VAlMg<sub>30</sub>O<sub>32</sub> (P4/mmm)
functional: r²SCAN+U
formation energy: -2.97 eV per atom